Q: What does DFT-r2SCAN give for Zr2Ni3Ga5 (space group Cmc21)?
A: The crystal density is 7.86 g/cm3, the energy above the lowest-energy combination of other phases is 19 meV per atom, the E_coh is 4.53 eV per atom and the N(EF) is 0.36 per eV per atom.

Task: estimate the DFT-r2SCAN result for ZrTaC2 (space group R-3m).
Answer: shear strain γ at the maximum of the stress–strain curve 25 % and peak shear stress of the perfect crystal on (001) along the a axis 36.0 GPa